Calculated properties

## RuO(OH)* on Al-terminated RuAl(100)
rev-vdW-DF2 results
nearest-neighbour Ru_ads–Al_surf distance: 2.58 Å
d_min(Ru_ads-Ru_surf): 2.94 Å
nearest-neighbour O_ads–Al_surf distance: 1.78 Å
longest Ru-O bond length in the adsorbate: 2.13 Å
d_O–H of the adsorbed species: 0.97 Å